First-principles data

Pb2BaAs2O8 in P1 by DFT-r2SCAN (remark: doubtful: it includes the strain energy of another functional's geometry) → energy of mixing from Pb3As2O8 and Ba3As2O8 in the C2 structure 2.217 meV/atom